RPBE predicts that diffusion of the pair of substitutional Ru and a vacancy on Si sites in bulk C11b WSi2 (remark: not checked against measurements) has a migration energy (E_m) of 0.91 eV.

PBEsol on r²SCAN geometries predicts that Os migration by the interstitial mechanism in Mo3Si in Pm-3n (remark: not checked against measurements; a lower, disordered structure isn't counted) has a 3D migration barrier of 1.21 eV, a highest saddle-point energy along the Os diffusion path relative to bulk Os of 8.24 eV, an E_int − E_min, with E_int for the true interstitial and E_min for the lowest-energy form, on a host site of 0.22 eV and a diffusion barrier between interstitial sites, excluding paths that rest on a host atom's site of 1.20 eV.

HSE06 on r²SCAN geometries gives vacancy-mediated migration of Si in TaB2 (tantalum diboride) in P6/mmm, #191 (substitutional on the Ta site, paired with V_Ta) (remark: not checked against measurements; an upper bound; a hybrid on so coarse a k-mesh is unreliable in a metal; activation energies built on it missed their lab check) an activation energy for migration within the (001) plane of 4.67 eV.

PBEsol predicts that diffusion of the interstitial N along the (211) twin boundary in C11b MoSi2 (remark: not checked against measurements) has a migration barrier along [1-20] of 0.90 eV, a migration barrier along [21-5] of 0.90 eV, an excess migration barrier over bulk for the easiest direction of -0.04 eV and a migration barrier in the easiest direction minus the bulk's, plus the segregation energy of -1.96 eV.

r2SCAN gives diffusion of the interstitial C in bulk RuAl (remark: this method missed its lab check) a migration energy (E_m) of 1.72 eV.

RPBE on r²SCAN geometries predicts that vacancy-mediated migration of Li in Ru1 Ti1 in Pm-3m, #221 (substitutional on the Ru site, paired with V_Ru) (remark: not checked against measurements; an upper bound; activation energies built on it missed their lab check) has a 3D migration barrier of 3.86 eV and a highest saddle-point energy for solute jumps, relative to the most stable solute–vacancy pair of 2.42 eV.

PBEsol gives interstitial Cu (Cu_i) diffusion in cubic calcium fluoride (path: the lowest for long-range travel, charge +2) (remark: not checked against measurements) a barrier height for migration of 1.91 eV.

optB86b-vdW on r²SCAN geometries predicts that vacancy-mediated migration of Pd in Mo2C (dimolybdenum carbide) in Pbcn, #60 (Mo-site substitution plus Mo vacancy, a < c < b cell convention) (remark: not checked against measurements; activation energies built on it missed their lab check) has a migration energy along [001] of 2.85 eV, an upper-bound migration barrier for diffusion in the (010) plane of 2.96 eV, an upper-bound activation energy for migration in three dimensions of 2.96 eV and a highest saddle-point energy for solute jumps, relative to the most stable solute–vacancy pair of 1.93 eV.

RPBE on r²SCAN geometries gives Pd migration by the interstitial mechanism in ZrN in Fm-3m (remark: not checked against measurements) a 3D migration barrier of 0.71 eV, a highest saddle-point energy along the Pd diffusion path relative to bulk Pd of 8.59 eV, an E_int − E_min, with E_int for the true interstitial and E_min for the lowest-energy form, on a host site of 0.62 eV and a diffusion barrier between interstitial sites, excluding paths that rest on a host atom's site of 0.13 eV.

r2SCAN gives diffusion of the pair of substitutional Ru and a vacancy on Al sites along the Σ5 (210)[001] symmetric tilt grain boundary in L12 Al3Sc (remark: not checked against measurements; may depend on the cell's width) a migration barrier along [1-20] of 2.58 eV, an excess migration barrier over bulk for the easiest direction of -0.42 eV and a migration barrier in the easiest direction minus the bulk's, plus the segregation energy of -2.31 eV.

r2SCAN predicts that vacancy-mediated migration of Pt in Zr (zirconium) in P6_3/mmc, #194 (substitutional on the Zr site, paired with V_Zr) (remark: not checked against measurements) has an activation energy for migration within the (001) plane of 0.97 eV, an upper-bound activation energy for migration in three dimensions of 1.01 eV, a highest saddle-point energy for solute jumps, relative to the most stable solute–vacancy pair of 0.97 eV and a binding energy of the solute–vacancy pair (positive values mean binding) of 0.21 eV.

PBEsol on r²SCAN geometries gives interstitial Sb (Sb_i) diffusion in Al1 C1 Ti2 in P6_3/mmc, #194 (remark: not checked against measurements) an activation energy for migration within the (001) plane of 1.38 eV, an upper-bound activation energy for migration in three dimensions of 9.17 eV and a highest saddle-point energy along the Sb diffusion path relative to bulk Sb of 1.28 eV.

RPBE on r²SCAN geometries predicts that vacancy-mediated migration of Mg in V2N (divanadium nitride) in P-31m, #162 (on the V sublattice, in a pair with one V vacancy) (remark: not checked against measurements; activation energies built on it missed their lab check) has an activation energy for migration within the (001) plane of 2.62 eV, an upper-bound activation energy for migration in three dimensions of 2.66 eV and a highest saddle-point energy for solute jumps, relative to the most stable solute–vacancy pair of 1.34 eV.

r2SCAN predicts that interstitial Ga (Ga_i) diffusion in WC (tungsten carbide) in P-6m2, #187 (remark: not checked against measurements) has an activation energy for migration within the (001) plane of 2.31 eV, an upper-bound activation energy for migration in three dimensions of 5.59 eV and a highest saddle-point energy along the Ga diffusion path relative to bulk Ga of 10.33 eV.

PBEsol on r²SCAN geometries gives Rh migration by the vacancy mechanism in TiSi2 in Cmcm (on Ti's site, paired with a vacancy of Ti, axes a < c < b) (remark: not checked against measurements; activation energies built on it missed their lab check) a migration energy along [100] of 4.34 eV, an upper-bound migration barrier for diffusion in the (010) plane of 4.79 eV, an upper-bound activation energy for migration in three dimensions of 6.41 eV and a highest saddle-point energy for solute jumps, relative to the most stable solute–vacancy pair of 4.34 eV.

RPBE on r²SCAN geometries predicts that Ge migration by the vacancy mechanism in Ta2C in P-3m1 (on Ta's site, paired with a vacancy of Ta) (remark: not checked against measurements; activation energies built on it missed their lab check) has an activation energy for migration within the (001) plane of 4.31 eV, an upper-bound activation energy for migration in three dimensions of 5.66 eV and a highest saddle-point energy for solute jumps, relative to the most stable solute–vacancy pair of 4.31 eV.

r2SCAN predicts that vacancy-mediated migration of Y in W (tungsten) in Im-3m, #229 (substitutional on the W site, paired with V_W) (remark: not checked against measurements) has a 3D migration barrier of 2.12 eV, a highest saddle-point energy for solute jumps, relative to the most stable solute–vacancy pair of 0.43 eV and a binding energy of the solute–vacancy pair (positive values mean binding) of 0.65 eV.

r2SCAN gives S migration by the vacancy mechanism in zinc-blende GaP in F-43m (path: the lowest for long-range travel, on P's site, paired with a vacancy of P, charge -2) (remark: not checked against measurements) a barrier height for migration of 3.02 eV.

RPBE on r²SCAN geometries gives vacancy-mediated migration of Ca in Re (rhenium) in P6_3/mmc, #194 (substitutional on the Re site, paired with V_Re) (remark: not checked against measurements) a 3D migration barrier of 1.78 eV and a highest saddle-point energy for solute jumps, relative to the most stable solute–vacancy pair of 0.01 eV.

RPBE on r²SCAN geometries gives vacancy-mediated migration of Zr in Al1 Mo3 in Pm-3n, #223 (substitutional on the Mo site, paired with V_Mo) (remark: not checked against measurements; an upper bound; activation energies built on it missed their lab check) a 3D migration barrier of 3.74 eV and a highest saddle-point energy for solute jumps, relative to the most stable solute–vacancy pair of 3.09 eV.

optB86b-vdW on r²SCAN geometries predicts that interstitial Sn (Sn_i) diffusion in TiSi (titanium monosilicide) in Pnma, #62 (axes b < c < a) (remark: not checked against measurements) has a migration energy along [100] of 2.16 eV, a 3D migration barrier of 2.85 eV, a highest saddle-point energy along the Sn diffusion path relative to bulk Sn of 7.73 eV, an E_int − E_min, with E_int for the true interstitial and E_min for the lowest-energy form, on a host site of 2.38 eV and a diffusion barrier between interstitial sites, excluding paths that rest on a host atom's site of 0.60 eV.

DD-r²SCAN gives interstitial Ta (Ta_i) diffusion in rutile germanium dioxide in P4_2/mnm, #136 (path: the lowest for long-range travel along one line, charge +3) (remark: not checked against measurements) a barrier height for migration of 3.09 eV.

PBEsol gives diffusion of the interstitial O along the coincidence interface of RuAl(110) with O-terminated α-quartz SiO2(0001) (domain-matched at 10:6 surface unit cells, 0° twist, SiO2 carrying strains of 1.1% and -1%) (remark: the same calculation in r2SCAN missed its lab check; an idealized interface; not relaxed in its magnetic state; the interface was relaxed in a higher electronic state) a migration barrier along [001] of 2.35 eV, a migration barrier along [1-10] of 2.03 eV, an excess migration barrier over bulk for the easiest direction of 0.65 eV and a migration barrier in the easiest direction minus the bulk's, plus the segregation energy of -2.50 eV.

RPBE on r²SCAN geometries predicts that vacancy-mediated migration of Li in MoP (molybdenum phosphide) in P-6m2, #187 (substitutional on the Mo site, paired with V_Mo) (remark: not checked against measurements; a structure wasn't relaxed in its final electronic state; a saddle isn't fully relaxed; activation energies built on it missed their lab check) has an activation energy for migration within the (001) plane of 3.73 eV, an upper-bound activation energy for migration in three dimensions of 5.00 eV and a highest saddle-point energy for solute jumps, relative to the most stable solute–vacancy pair of 0.62 eV.